Simulation summary

formula, space group, functional, remark, result, measured
Ni2PdZn, "P4/mmm, tetragonal", PBEsol, doubtful, average Fermi velocity 2.813 10⁵ m/s, -
Bi4SSeTe4, Pm, r2SCAN+D3(BJ), -, "crystallographic density Dx 7.501 g/cm^3; mean distance to the closest neighbouring atom 2.972 Å; lattice constant a 7.434 Å; cell length b 4.294 Å; unit-cell edge length c 10.40 Å; ∠(a, c) of the conventional cell 103.7 deg", -
CGe3Sn2, "P3m1, trigonal", MS0, -, D(E) averaged from about 0.2 eV below to about 0.2 eV above EF 0.100 states/eV per atom, -
Cu2Ga2SSe3, "C2, monoclinic", HSE06, -, atomic volume 21.3 A^3/atom, -
TiZn4Zr, "F-43m, cubic", MACE-MPA-0 (machine-learned potential), -, wavenumber of the lowest-lying optical phonon at the Brillouin zone centre (negative if imaginary) 92.34 cm⁻¹, -
TlCdInCl6, P312, PET-MAD-S 1.6 (machine-learned potential), -, ΔHf -1.37 eV per atom, -
SrSnO3, Cmcm, GW (G0W0@HSE06), -, calculated energy band gap 4.69 eV, "SrSnO3 (orthorhombic perovskite, Pnma): band gap 4.27 eV (indirect)"
C3GeMoTi, "P3m1, trigonal", HISS, -, atomic volume 12.3 A^3/atom, -
rutile VO2, P42/mnm, SCAN, -, net spin moment 0.33 μB per atom, -
Al3Co4Ge, "P4/mmm, tetragonal", HSE06, -, net spin moment 0.32 μB per atom, -
Al5InP6, "P3m1, trigonal", r2SCAN, doubtful, lattice contribution to the c-axis thermal conductivity at 300 K 15.52 W/m-K, -
AuTe2Ti6, "P-62m, hexagonal", SG4, -, ΔHf -0.48 eV per atom, -
Lu2ZrN3, P-3m1, PET-OMAD-S (machine-learned potential), -, wavenumber of the lowest-lying optical phonon at the Brillouin zone centre (negative if imaginary) 107.7 cm⁻¹, -
lithium aluminum disulfide, "R-3m, rhombohedral", PBEsol, without LO-TO splitting, top zone-centre optical mode 469 cm⁻¹, -
AsIrLaO, "P4/nmm, tetragonal", mBEEF, -, ΔHf -2.08 eV per atom, -
AsBaCdH, "P4/nmm, tetragonal", PBEsol, -, crystallographic density Dx 6.140 g/cm^3; mean distance to the closest neighbouring atom 2.695 Å; lattice constant a 4.412 Å; unit-cell edge length c 9.049 Å; ⟨d⟩ from the Cd site to its 4 NNs 2.775 Å, -